r2SCAN+rVV10 run on Ir₃TeBr₇ in #8 finished: ρ = 7.25 g/cc, energy above the lowest-energy combination of other phases = 25 meV per atom, cohesive energy (E_coh) = 3.59 eV atom⁻¹
r2SCAN+rVV10 run on Li₂PtF₆ in #136 finished: calculated electronic band gap = 3.10 eV